Simulation summary

DFT-PBEsol predicts that K<sub>3</sub>TaSeTe<sub>3</sub> [R3m, #160] (uniaxial [0001] strain of -1%) has an electron effective mass m* of 0.96 m_e. TPSS gives SrZrTeO<sub>6</sub> [P312, #149] (6 GPa) an electron effective mass m* of 0.57 m_e.